Computed values

Q: What does G0W0@ωB97X-D3(BJ)//ωB97X-D3(BJ) give for gaseous Zn(EtCp)2 (name: bis(ethylcyclopentadienyl)zinc) (remark: not checked against measurements)?
A: The binding energy of occupied level 14 counted down from the HOMO, degenerate levels counted once is 15.2 eV, the binding energy of occupied level 15 counted down from the HOMO, degenerate levels counted once is 15.3 eV, the binding energy of occupied level 16 counted down from the HOMO, degenerate levels counted once is 16.0 eV, the binding energy of occupied level 17 counted down from the HOMO, degenerate levels counted once is 16.1 eV, the binding energy of occupied level 18 counted down from the HOMO, degenerate levels counted once is 16.3 eV and the binding energy of occupied level 19 counted down from the HOMO, degenerate levels counted once is 16.4 eV.